Calculated properties

GeTe2O8 [C2/m] / vdW-DF3-opt2 / volume: 12.9 Å3/atom
PtGeO4 [I4_1md] / r²SCAN / volume: 10.1 Å3/atom
WYB4 [Pbam] / r2SCAN+rVV10 / volume: 10.6 Å3/atom
CaKSiH3Br2 [Pna2_1] / HSE06 / volume: 23.8 Å3/atom